Compound  Case  Theory  Remark  Ir 4f7/2 core-electron binding energy (CEBE) from EF on a scale anchored to one measured line [eV]  Iridium 4f7/2 core-electron binding energy shift (ΔCEBE) from the same level in the substrate [eV]  Ir 4f7/2 CLS in the initial-state approximation, relative to the substrate peak [eV]  Final-state (screening) contribution to the Ir 4f7/2 binding energy shift from the substrate line [eV]
Ir(111), with a quarter layer of O in fcc hollows (2×2)  surface Ir atom (bonded to H and 9 Ir; 1.2 Å below the adsorbate-free surface's top heavy atom) beside reacted HCl (split into Cl (on Ir) and H (on Ir)), coverage 0.98 per nm²  r2SCAN ΔSCF on r2SCAN+rVV10 geometries  other products may be lower  60.41  -0.40  -0.60  0.20